Simulation summary

With r²SCAN, we obtain for the Mg 2p level in AgMg₂GaTe₄ [#121] (reference: magnesium, in space group 194) an electron binding energy with the valence band edge Ev taken as zero of 49.88 eV, a XPS chemical shift of 0.38 eV, an initial-state shift of -0.53 eV and a core-hole screening contribution to the binding energy shift of 0.91 eV.

Calculations on positive charge carriers (holes) in CsHS₂O₇ [#2] with HSE06 + spin-orbit coupling (remark: The holes are so heavy that they may hop rather than move in bands, which the calculation assumes) yield a 300 K Seebeck coefficient when doped to 1e+18 carriers per cubic centimeter of 744 μV/K, a 300 K Seebeck coefficient when doped to 1e+19 carriers per cubic centimeter of 545 μV/K, a 300 K Seebeck coefficient when doped to 1e+20 carriers per cubic centimeter of 346 μV/K and a 300 K Seebeck coefficient when doped to 1e+21 carriers per cubic centimeter of 146 μV/K.